{"compound": "RbNdTe2", "space_group": "R-3m", "method": "r2SCAN+rVV10 shifted to the HSE06 gap", "remark": "4f levels left out", "theoretical absorption edge offset above Eg [eV]": 0.78, "threshold energy for direct absorption of 10 per micrometer [eV]": 2.81, "direct optical absorption coefficient α at λ = 589 nm [per μm]": 0.00, "ideal solar cell efficiency η (thickness L = 0.5 μm, direct absorption) [%]": 5.9}
{"compound": "VS₂Br₂", "space_group": "No. 2", "method": "r2SCAN+rVV10 shifted to the HSE06 gap", "theoretical absorption edge offset above Eg [eV]": 0.10, "threshold energy for direct absorption of 10 per micrometer [eV]": 3.11, "direct optical absorption coefficient α at λ = 589 nm [per μm]": 0.00, "ideal solar cell efficiency η (thickness L = 0.5 μm, direct absorption) [%]": 10.1}
{"compound": "CaSnB2S6", "space_group": "R-3", "method": "r2SCAN shifted to the HSE06 gap", "theoretical absorption edge offset above Eg [eV]": 0.24, "threshold energy for direct absorption of 10 per micrometer [eV]": 2.61, "direct optical absorption coefficient α at λ = 589 nm [per μm]": 1.4, "ideal solar cell efficiency η (thickness L = 0.5 μm, direct absorption) [%]": 17.7}
{"compound": "Na₂CaUSe₄", "space_group": "No. 10", "method": "r2SCAN+rVV10 shifted to the HSE06 gap", "theoretical absorption edge offset above Eg [eV]": 0.45, "threshold energy for direct absorption of 10 per micrometer [eV]": 3.27, "direct optical absorption coefficient α at λ = 589 nm [per μm]": 0.00, "ideal solar cell efficiency η (thickness L = 0.5 μm, direct absorption) [%]": 7.3}
{"compound": "K2AsH", "space_group": "Cmcm", "method": "r2SCAN+rVV10 shifted to the HSE06 gap", "theoretical absorption edge offset above Eg [eV]": 0.15, "threshold energy for direct absorption of 10 per micrometer [eV]": 2.63, "direct optical absorption coefficient α at λ = 589 nm [per μm]": 2.9, "ideal solar cell efficiency η (thickness L = 0.5 μm, direct absorption) [%]": 20.1}
{"compound": "Ba3Pb2ThO9", "space_group": "P-3m1", "method": "r2SCAN shifted to the HSE06 gap", "theoretical absorption edge offset above Eg [eV]": 0.75, "threshold energy for direct absorption of 10 per micrometer [eV]": 3.36, "direct optical absorption coefficient α at λ = 589 nm [per μm]": 0.019, "ideal solar cell efficiency η (thickness L = 0.5 μm, direct absorption) [%]": 7.0}
{"compound": "CdCr₂SeS₃", "space_group": "No. 44", "method": "r2SCAN shifted to the HSE06 gap", "theoretical absorption edge offset above Eg [eV]": 0.47, "threshold energy for direct absorption of 10 per micrometer [eV]": 2.54, "direct optical absorption coefficient α at λ = 589 nm [per μm]": 0.60, "ideal solar cell efficiency η (thickness L = 0.5 μm, direct absorption) [%]": 16.1}
{"compound": "Ba₄P₂O", "space_group": "No. 64", "method": "r2SCAN+rVV10 shifted to the HSE06 gap", "theoretical absorption edge offset above Eg [eV]": 0.07, "threshold energy for direct absorption of 10 per micrometer [eV]": 2.28, "direct optical absorption coefficient α at λ = 589 nm [per μm]": 5.6, "ideal solar cell efficiency η (thickness L = 0.5 μm, direct absorption) [%]": 28.2}